Simulation summary

crystal; case; theory; remark; result
amorphous SiO2 with 4.1 OH per nm²; "reaction O-[C5H10F3Si]* + MoO2Cl2 → O-MoOCl2(O[C5H10F3Si])* at a full inhibitor layer of (dimethylamino)dimethyl(3,3,3-trifluoropropyl)silane (bound by SiMe2(C2H4CF3)(NMe2) + H* → SiC5H10F3* + C2H7N; 2.1 per nm²), 1.45 nm² cell"; rev-vdW-DF2//r²SCAN+rVV10; "not checked against measurements; one patch of a glass that a learned potential made; the slab has a lower form"; reaction energy (from the separated reactants to the adsorbed products) -0.12 eV
TiN(111), with a full layer of O in the places of the next N, and H on one O in three, carrying the product of O-H* + Mo(NMe2)4 → O-Mo(NMe2)3* + HNMe2; H2 adsorbed, 0.93 nm² supercell; r²SCAN+rVV10; the precursor's own reaction is doubtful; "change in the cell's dipole moment on adsorption (positive if its positive end points outward) -0.02 e Å; change in work function on adsorption 0.03 eV; zero-point correction to the adsorption energy 0.07 eV; harmonic entropy of adsorption (250 °C, 1 bar) -80 J/(mol K)"
amorphous HfO2 with 6.7 OH per nm²; "reaction Hf(NMe2)4 → HfC8H24N4(H)* (in which the surface's O-H bond parts, with what it took from the surface in brackets; Hf(NMe2)4 = tetrakis(dimethylamido)hafnium) at a full inhibitor layer of benzoic acid (bound by PhCOOH + OH* → C7H5O2* + H2O; 5.0 per nm²), 1.19 nm² cell"; rev-vdW-DF2//r²SCAN+rVV10; "not checked against measurements; a surface atom is drawn up, over an unknown barrier; from a constrained structure, not a true saddle; one patch of a glass that a learned potential made"; "transition-state energy (relative to the separated reactants) 3.17 eV; activation barrier (from the adsorbed state) 3.82 eV"
clean (0001) facet of Ru; "HfCl4 adsorbed on a full inhibitor layer of butyl(dimethylamino)dimethylsilane (bound by SiMe2(nBu)(NMe2) → SiC8H20N* + ½ H2; 1.9 per nm²), less one molecule per cell,, 1.57 nm² supercell"; rev-vdW-DF2//r²SCAN+rVV10; not checked against measurements; molecular adsorption energy (negative if bound) -2.83 eV